Simulation summary

When Zr₂Fe₂In (P4/mbm, tetragonal) is calculated with DFT (PBEsol), the density of states within about 0.4 eV of the Fermi level is 0.942 states/eV per atom, the spin polarisation near the Fermi level is -19.12 % and the largest spin moment on one atom is 1.552 μB. We ran SG4 on a neutral Sr-on-Mg antisite defect (site 2 of 3) in SrCa₂Mg₉ (R3̄m, rhombohedral) (48-atom cell) and found that its density of states within about 0.4 eV of the Fermi level is 0.629 states/eV per atom. We ran r2SCAN meta-GGA on Tl substituting for In in Ba₃Pd₇In₂ (C2/m, monoclinic) (1 in 6) and found that its density of states within about 0.4 eV of the Fermi level is 0.411 states/eV per atom. When Li substituting for Cu in Ba₃Au₄Cu₂ (C2/m, monoclinic) (1 in 6) is calculated with HSE06 hybrid DFT, the density of states within about 0.4 eV of the Fermi level is 0.357 states/eV per atom. We ran r2SCAN meta-GGA on CrWN₂ (Cm, monoclinic) and found that its density of states within about 0.4 eV of the Fermi level is 0.357 states/eV per atom and its largest spin moment on one atom is 2.909 μB. When C substituting for B in Sc3TlB (R-3m) (1 in 7) is calculated with DFT (PBEsol), the density of states within about 0.4 eV of the Fermi level is 0.915 states/eV per atom. We ran DFT-LDA on I substituting for Te in B1 NpTe (1 in 16) and found that its density of states within about 0.4 eV of the Fermi level is 3.599 states/eV per atom, its spin polarisation near the Fermi level is 85.77 %, its net spin moment of the cell is 70.77 μB and its largest spin moment on one atom is 3.874 μB. When Cu substituting for Ag (site 2 of 2) in 4H-Ag (P63/mmc) (1 in 36) is calculated with r2SCAN meta-GGA, the density of states within about 0.4 eV of the Fermi level is 0.264 states/eV per atom. When RuGa (P4/mmm) (under -1.5% of biaxial strain in the (001) plane) is calculated with DFT (PBEsol), the density of states within about 0.4 eV of the Fermi level is 0.817 states/eV per atom. We ran HSE03 on Al substituting for Pt (site 3 of 3) in La4Pt3Cu (Pmm2) (1 in 12) and found that its density of states within about 0.4 eV of the Fermi level is 0.701 states/eV per atom. When a neutral Ni-on-Ca antisite in CaLaNi4In2 (Pmm2) (32-atom cell) is calculated with BLYP, the density of states within about 0.4 eV of the Fermi level is 0.789 states/eV per atom. We ran MS2 on Nb substituting for Al in B20 PdAl (1 in 16) and found that its density of states within about 0.4 eV of the Fermi level is 0.214 states/eV per atom. We ran HSE06 hybrid DFT on Ta substituting for Mn in L12 MnPt₃ (Pm3̄m, cubic) (1 in 8) (remark: doubtful) and found that its density of states within about 0.4 eV of the Fermi level is 0.462 states/eV per atom. When As substituting for Se (next to 3 Cr and 1 Ni) in InCr4NiSe8 (I-4m2) (1 in 16) is calculated with WC (remark: doubtful), the density of states within about 0.4 eV of the Fermi level is 0.391 states/eV per atom, the spin polarisation near the Fermi level is 61.83 %, the net spin moment of the cell is 21 μB and the largest spin moment on one atom is 2.921 μB. We ran AM05 on a neutral Hf vacancy in ScHfAl₄ (F4̄3m, cubic) (48-atom cell) and found that its density of states within about 0.4 eV of the Fermi level is 0.450 states/eV per atom. We ran DFT-LDA on LaTiO3 (R-3c) and found that its density of states within about 0.4 eV of the Fermi level is 0.446 states/eV per atom. We ran r2SCAN+SOC on neutral interstitial N in CaLa₂CSn (P4/mmm, tetragonal) (30-atom cell) and found that its density of states within about 0.4 eV of the Fermi level is 0.324 states/eV per atom. When a neutral Co vacancy (site 3 of 4) in TiTaCo₄Pt₂ (Pmm2, orthorhombic) (32-atom cell) is calculated with DFT (PBEsol), the density of states within about 0.4 eV of the Fermi level is 0.814 states/eV per atom, the spin polarisation near the Fermi level is -44.84 %, the net spin moment of the cell is 8.971 μB and the largest spin moment on one atom is 1.098 μB. When Pd₆S (P3̄1c, trigonal) is calculated with DFT (PBEsol), the density of states within about 0.4 eV of the Fermi level is 0.655 states/eV per atom. We ran MS-B86bl on VPd8 (I4/mmm) and found that its density of states within about 0.4 eV of the Fermi level is 1.016 states/eV per atom. When Ta substituting for W in Nb₃WC₄ (R3̄m, rhombohedral) (1 in 4) is calculated with HSE06 hybrid DFT, the density of states within about 0.4 eV of the Fermi level is 0.294 states/eV per atom. When Ag substituting for Mn in MnAl₆ (Cmcm, orthorhombic) (1 in 6) is calculated with DFT (PBEsol), the density of states within about 0.4 eV of the Fermi level is 0.334 states/eV per atom. When Au₂Cu₄Sn₃Bi₃ (P3m1, trigonal) is calculated with SOGGA, the density of states within about 0.4 eV of the Fermi level is 0.417 states/eV per atom. We ran OFR2 on RuRhAl₂ (Fm3̄m, cubic) (remark: doubtful) and found that its density of states within about 0.4 eV of the Fermi level is 0.399 states/eV per atom. We ran r2SCAN meta-GGA on Ge substituting for In (site 1 of 2) in Pt₁₂PdIn₃ (P4/mmm, tetragonal) (1 in 6) and found that its density of states within about 0.4 eV of the Fermi level is 0.782 states/eV per atom. We ran r2SCAN-L on a neutral Ta-on-Hf antisite defect in HfTa₃C₄ (Cmmm, orthorhombic) (32-atom cell) and found that its density of states within about 0.4 eV of the Fermi level is 0.303 states/eV per atom. When neutral interstitial H in WMo₂VSe₈ (Pmm2, orthorhombic) (24-atom cell) is calculated with DFT-LDA, the density of states within about 0.4 eV of the Fermi level is 0.262 states/eV per atom. We ran rVV10 on Ta₈SbS₁₅ (P3m1, trigonal) and found that its density of states within about 0.4 eV of the Fermi level is 0.658 states/eV per atom. When Pt₂In₃ (P3̄m1, trigonal) is calculated with v2-sregTM, the density of states within about 0.4 eV of the Fermi level is 0.244 states/eV per atom. When La₂NiS (Cmcm, orthorhombic) is calculated with r2SCAN+SOC, the density of states within about 0.4 eV of the Fermi level is 0.748 states/eV per atom. When Mg₅CdY₈Ag₂ (I4/mmm, tetragonal) is calculated with DFT (PBEsol), the density of states within about 0.4 eV of the Fermi level is 0.981 states/eV per atom and the energy of mixing from Mg3Y4Ag and Cd3Y4Ag in the P4/mmm structure is 1.674 meV/atom. We ran r2SCAN meta-GGA on a neutral Ni-on-S antisite defect in Ta₃NiS₆ (P6₃22, hexagonal) (40-atom cell) and found that its density of states within about 0.4 eV of the Fermi level is 0.395 states/eV per atom, its spin polarisation near the Fermi level is -0.55 %, its net spin moment of the cell is 6.537 μB and its largest spin moment on one atom is 1.192 μB.